1. Ru2NbTa3 (Cmmm, orthorhombic): r2SCAN meta-GGA computed E_g 0.0 eV